First-principles data

Mo2Zn9Ga3 [P-3m1] / r2SCAN / unscreened plasma energy of the conduction electrons: 4.14 eV / minimum unscreened ħω_p over polarizations: 4.02 eV / position of the lowest plasmon resonance: 14.45 eV / solar absorptance αs (opaque): 53 % / fraction of daylight transmitted by a 10-nm-thick film: 32 % / hyperbolic bandwidth: 0.00 eV